With rev-vdW-DF2, we obtain for the loss of one Br atom from adsorbed AlHBr to the Mo(110) surface, leaving AlH* and Br* (remark: this method missed its lab check; a bond is so stretched that an adsorbate may be little more than its pieces; no saddle, as the path falls straight to the products) an energy barrier of the proposed pathway from the adsorbed reactant of 0.00 eV.